crystal  space group  case  theory  remark  smallest-magnitude principal value of the ⁹¹Zr hyperfine tensor [MHz]  zirconium-91 principal hyperfine coupling (intermediate in magnitude) [MHz]  largest-magnitude principal value of the ⁹¹Zr hyperfine tensor [MHz]
ordered Hf0.5Zr0.5O2  Pc  pair made of the H interstitial and Hf-site La, polar orthorhombic phase, Hf and Zr in alternate (001) planes, charge +1, spin 1/2, about C1 symmetry, nucleus: Zr with 7 O at 2.02 to 2.30 Å, 4.01 Å from the atom with the most spin  HSE  a lower, rearranged state exists; the isotropic part is numerically unsure by about 3 MHz; the isotropic part lacks core polarization  -9.08  -9.29  -25.8
baddeleyite (ZrO2)  -  pair made of a missing O atom and Zr-site La, charge +2, spin 1/2, on the O site with 3 Zr at a mean 2.09 Å, about C1 symmetry, nucleus: Zr with 7 O at 2.07 to 2.22 Å, 4.37 Å from the atom with the most spin  HSE  the isotropic part is numerically unsure by about 3 MHz; the isotropic part lacks core polarization  -2.93  -3.10  -6.15